Computed values

Q: What does DFT (r2SCAN) give for the (3-1-21) surface of Sr4Ga6O12(O2) in #146?
A: The surface energy is 1.08 J/m².

Task: estimate the DFT (r2SCAN) result for the (110) MgZn3Se4 surface in #215.
Answer: surface energy 0.45 J/m²

Task: estimate the r2SCAN+rVV10 result for the (110) CuMgGaSe3 surface in #9.
Answer: surface energy 0.65 J/m²

Q: What does DFT (r2SCAN) give for the (0001) RuIrZn6 surface in #164?
A: The surface energy is 1.10 J/m².